Calculated properties

interstitial H near the interface of amorphous Y2O3 on amorphous SiO2, 5.6 Å into the amorphous Y2O3 from interface 2, bonded to 1 O + 1 Y at charge +1, bonded to 4 Y at charge -2
functional: DFT-HSE06
remark: one site in one model; a metastable level; the H stays a proton, with its electrons on the stack's own atoms; this method missed its lab check; includes rebonding
vertical transition level relative to the a-Y2O3 valence band maximum, q = +1 → 0: 5.19 eV
relaxation energy after the vertical transition from charge +1 to 0: 1.34 eV
vertical transition level relative to the a-Y2O3 valence band maximum, q = 0 → +1: 2.54 eV
relaxation energy after the vertical transition from charge 0 to +1: 1.31 eV
ΔQ between the relaxed geometries of charge states +1 and 0: 5.9 amu^½ Å